First-principles data

crystal; theory; remark; log10 of the forward rate constant in s⁻¹ (200 °C); log10 of the forward rate constant in s⁻¹ (300 °C); log10 of the forward rate constant in s⁻¹ (400 °C); log10 of the backward rate constant in s⁻¹ (300 °C, per site at unit coverages)
surface reaction RuH2_ads → RuH_ads + H_ads on single-crystal Ru(0001); harmonic transition-state theory on r2SCAN+rVV10//rev-vdW-DF2; the same calculation in rev-vdW-DF2 missed its lab check on barriers; 11.9; 12.1; 12.2; 11.1
surface reaction CH2CHCH2_ads → CH2CCH2_ads + H_ads on single-crystal Mo(321); harmonic transition-state theory on optB88-vdW//rev-vdW-DF2; the same calculation in rev-vdW-DF2 missed its lab check on barriers; 3.7; 5.3; 6.4; 4.3